- TaNbTi6Si8 [Fmmm]: PET-OMat-S (machine-learned potential) shear modulus (VRH average) 52.54 GPa, VRH-averaged elastic modulus E 140.0 GPa, Γ-point frequency of the computational cell's topmost phonon branch 380.9 1/cm, energy relative to the composition-weighted average of NbTi3Si4 and TaTi3Si4 in their Pmmm forms 0.302 meV per atom
- AlInO3 [R3c]: DFT-LDA electron band mass 0.31 m_0
- LiMg14Sn [Amm2], neutral antisite Li on the Mg sublattice (site 7 of 7), 32 atoms/cell: r2SCAN+rVV10 DOS near EF (about ±0.4 eV) 0.353 states/eV per atom
- MnP [Pnma]: r²SCAN DOS near EF (about ±0.2 eV) 0.981 states/eV per atom
- TaO2 [I41/amd], (110) surface, 7.1 Å film: GGA-PBEsol DOS near EF (about ±0.2 eV) 0.139 states/eV per atom
- rhombohedral lanthanum aluminium oxide: GGA-PBE density ρ 6.348 g cm⁻³, average nearest-neighbor distance ⟨dNN⟩ 2.039 angstrom, unit-cell parameter a 5.418 angstrom, length of lattice vector c 13.20 angstrom, mean nearest-neighbour (NN) distance of aluminum for a coordination number of 6 1.924 angstrom; vs measured: density 6.532 g/cm³ (perovskite, from unit-cell volume), a = 3.793 Å (perovskite, pseudocubic perovskite cell)
- FeC2N2S2 [C2/m], nanosheet, number of layers: 2: rev-vdW-DF2 net spin moment 0.57 μB per atom
- HfTiNb4Mn2P4 [Pm]: GGA-PBE DOS near EF (about ±0.4 eV) 0.547 states/eV per atom, spin polarization around the Fermi energy 2.61 %, maximum local spin moment 2.291 Bohr magnetons